First-principles data

According to PBE0-D3(BJ)//ωB97X-D3(BJ), gaseous MoH2F3⁺ (triplet, rearranged, cation of: trifluorodihydridomolybdenum) (remark: the singlet is spin-contaminated, so the true gap is probably about twice this) has an electronic energy difference (singlet minus triplet) of 0.36 eV.

According to r²SCAN-D4/SMD//B3LYP-D4 with no outer waters, [WO2F2(OH)2]2- + HF = [WO2F3(OH)]2- + H2O (aqueous) (remark: not checked against measurements, and ωB97M-V/SMD's mean absolute error on binding constants is 8.1 log units) has a base-10 logarithm of the equilibrium constant at 25 °C of 9.3.

According to transition-state theory on optB88-vdW//r²SCAN+rVV10, HfI4 adsorbed on a full inhibitor layer of butanethiol (bound by BuSH + OH* → C4H9S* + H2O; 3.3 per nm²) on amorphous HfO2 with 6.7 OH/nm² (surface cell area 1.19 nm²) (remark: not checked against measurements; one patch of a glass that a learned potential made; with estimated vibrations) has a k_B T² d ln k_des/dT for molecular desorption at 250 °C of 1.26 eV, a base-10 logarithm of the rate constant for desorption of the intact molecule in s⁻¹ at 150 °C of 3.8, a base-10 logarithm of the rate constant for desorption of the intact molecule in s⁻¹ at 250 °C of 6.7 and a base-10 logarithm of the rate constant for desorption of the intact molecule in s⁻¹ at 350 °C of 8.7.

According to ωB97M-V/SMD//B3LYP-D4 with 12 explicit outer waters plus a DLPNO-CCSD(T) correction found without them, the acid dissociation equilibrium C6H9N3O2 ⇌ H⁺ + C6H8N3O2⁻ in aqueous solution (ligand, in any protonation state: L-histidinate) (remark: the method's mean absolute error on like measurements is 1.0 log units) has a pKa value at 25 °C of 10.5.

According to CCSD(T)//PBE0-D3(BJ), the gas-phase reaction PMe2(NCO) → PMe2 + NCO (remark: not checked against measurements) has a bond dissociation enthalpy, ΔH_298 of 374.2 kJ/mol.

According to harmonic transition-state theory on r²SCAN+rVV10//rev-vdW-DF2, splitting of chemisorbed CHC into adsorbed C2 and a hydrogen adatom on Si-terminated Mo5Si3(110) (remark: the same calculation in rev-vdW-DF2 missed its lab check on barriers; the barrier may be far too high, as the path may not begin at the reactant's lowest pose) has a log10 of the forward rate constant in s⁻¹ at 200 °C of -5.2, a log10 of the forward rate constant in s⁻¹ at 300 °C of -2.1, a log10 of the forward rate constant in s⁻¹ at 400 °C of 0.1 and a log10 of the reverse rate coefficient in s⁻¹ per surface site at 300 °C, for unit coverages of the reacting species of 5.2.

According to RPBE on rescaled rev-vdW-DF2 geometries, substitutional Ti at a lattice site 0.8 Å below the stepped Ru(10-15) surface (remark: the same calculation in rev-vdW-DF2 missed its lab check on pure metals) has a reaction energy ΔE for host + Ti(s) → Ti-substituted host + Ru(s) of -1.51 eV and a segregation energy E_seg with respect to the same type of site at a depth of 3.9 Å (negative if this site is favoured) of -0.34 eV.

At the rev-vdW-DF2 level, the reaction SiHF2* → SiHF* + F* on Si-terminated Mo3Si(110) shows a d_TS(F-Si), breaking bond of 2.11 Å, an abs(ν_imag) at the TS, rigid slab of 132 cm^-1, a q_ads(TS), net Bader charge of -0.86 e and a ΔZPE‡ (forward) of -0.02 eV.

According to rev-vdW-DF2 on r²SCAN+rVV10 geometries, the reaction B-O + HF → B-F + H-O of one molecule with one B-O bond in borophosphosilicate glass with three B and two P to 14 Si (modelled as Si28B6P4O75) (at one 1.36 Å bond picked as typical, with the attacked B bonded to 3 O, and the leaving O to 1 B and 1 Si at an angle of 127° to the bond) (remark: not checked against measurements; the glass is a bond-switching model) has a ΔE(free molecule + empty glass → pre-reaction complex) of -0.60 eV.

At the rev-vdW-DF2 level, the reaction Co(CO)(NO)* → Co(CO)* + NO* on Co/Si-terminated CoSi(100) (remark: this method puts whole depositions too far uphill) shows a Δ_rE for separately adsorbed species of 0.58 eV.

At the HSE06//r²SCAN+rVV10 level, HBr-adsorbed anatase TiO2(101) (5.2 HBr/nm², initially bare) (1.16 nm² supercell) shows an energy of the highest occupied electronic state in the slab's upper half, with the vacuum level at zero of -7.74 eV and a conduction band minimum of the slab's upper half relative to vacuum of -5.46 eV.

At the r²SCAN level, the 10 O atoms (those within 4 Å of the defect) at an O vacancy (charge +2; the missing O was bonded to 2 In and 2 Zn; nearest metals Zn at 2.1 Å, In at 2.3 Å, In at 2.5 Å, Zn at 3.0 Å and Zn at 3.1 Å) in a-InZnO (In:Zn = 1:1) (remark: not checked against measurements; a learned potential made the glass; without the cell's charged background, about 0.2 eV higher per unit of positive charge) shows a mean O 1s ΔBE (initial state, same atoms, defective minus defect-free) of 0.14 eV.

At the r²SCAN ΔSCF on HSE06 geometries level, an O atom (bonded to 2 Al at 1.73 to 2.11 Å and 1 Hf at 2.00 Å; 3.4 Å from the defect's centre; 0.5 Å into the amorphous Al2O3 from the interface) at interstitial H (charge +1; 1.9 Å into the amorphous Al2O3 from the interface) in a stack of amorphous Al2O3 capped with amorphous HfO2 (remark: atoms' shifts narrowly missed their lab check; one small model of the interface) shows a ΔE_B(O 1s) relative to the same atom in the defect-free system of 0.18 eV.

At the r²SCAN level, amorphous Ru50Ti50 with an Ru vacancy (mean of the per-site values) (remark: not checked against measurements; a learned potential made the glass; sites were chosen for an easy hop of the host's atom) shows a vacancy formation energy with μ_Ru = E_bulk(Ru) of 1.57 eV.

At the r²SCAN level, cubic Al in Fm-3m (stretched equally in all directions within (100), thickness unconstrained) shows an effective elastic constant of the slowest sound wave at a biaxial strain of 8% of 8.6 GPa.

At the r²SCAN level, C on O's site next to F on O's site in bixbyite In2O3 in Ia-3 (charge +1) (remark: such values missed their lab check) shows an initial-state O 1s core-level binding-energy shift relative to the perfect crystal (single atom 5.4 Å from the defect center, lower value of the 2 inequivalent sites at that distance) of 0.60 eV, an initial-state O 1s core-level binding energy shift relative to the pristine crystal for an atom 5.4 Å from the defect center (higher value of 2 inequivalent site types at that distance) of 0.70 eV and an O 1s initial-state CLS (binding-energy scale, perfect-crystal reference) of one atom at a distance of 5.5 Å from the defect centre of 0.53 eV.

According to r²SCAN+rVV10, PhSH adsorbed on β-Si3N4(0001) with 6.0 NH2 and 6.0 NH per nm² (coverage 0.67 per nm², intact) has a surface preparation energy (distortion to the adsorption geometry) of 0.05 eV, a deformation energy of the adsorbate of 0.02 eV, an adsorbate-surface interaction energy relative to the deformed fragments of -0.63 eV and a nonlocal dispersion contribution to the adsorption energy of -0.32 eV.

According to RPBE at r²SCAN's lattice, a N interstitial defect next to a substitutional Te impurity in Si (charge +1, Cs symmetry, local vibrational mode: the 3rd highest of 3, mostly of atoms other than the defect's N) has an ω_harm (64-site cell, 1 k-point) of 585 cm^-1.

At the GGA-PBEsol level, a H interstitial defect next to a substitutional P impurity at the Se site in 2H-WSe2 (2H polytype, at the measured lattice, charge 0, C3v symmetry, local vibrational mode: the 3rd highest of 4) shows a harmonic vibrational frequency of 399 cm^-1.

At the HSE level, orthorhombic Al3Pt5 in Pbam (structure optimized with r2SCAN, axes chosen so that b > a > c) shows a ballistic-limit conductance per cross-sectional area, current crossing the (111) plane of 0.351 ×10¹⁵ S/m².

At the ωB97X-D3(BJ) level, gaseous IrBr(CO)3 (name: bromotricarbonyliridium) shows an Ir Hirshfeld charge of 0.01 e, a Br Hirshfeld charge of -0.24 e, a min. signed Hirshfeld charge on one CO ligand of 0.01 e and a most positive carbonyl ligand charge (Hirshfeld) of 0.11 e.

At the LAK on r²SCAN geometries level, an O atom (bonded to 1 Ga and 3 Zn at 1.90 to 2.03 Å) in a-GaZnO (Ga:Zn = 1:5) (defect-free, melt-quenched sample 2) (remark: such values missed their lab check; a learned potential made the glass) shows a C_Q(¹⁷O) of -2.76 MHz.

According to ωB97M-V//ωB97X-D3(BJ), the reaction RuClBr2(g) → RuClBr(g) + Br(g) (remark: not checked against measurements) has a bond dissociation energy at 0 K of 1.75 eV.

According to HSE, interstitial Mn in β-Ga2O3 in C2/m (remark: a lower state may be missing; less sure for a partly filled d or f shell; the host's gap may be too narrow; this method missed its lab check) has a transition level ε(4+/2+) measured from the VBM of 1.47 eV, a transition level ε(4+/2+) measured down from the CBM of 2.75 eV, a transition level ε(2+/+) measured from the VBM of 4.06 eV and a transition level ε(2+/+) measured down from the CBM of 0.17 eV.